Crystal & Symmetry & Functional & Remark & Bulk modulus B_0 [GPa] & experiment \\
\hline
HfTi3C4 & #215 & PET-OMAD-S (machine-learned potential) & - & 161 & - \\
tungstenite (WS2) & #194 & GFN1-xTB (tight binding) & doubtful: it relaxed to a cell whose proportions differ from the given one's by over 8% & 63 & bulk modulus 61 GPa \\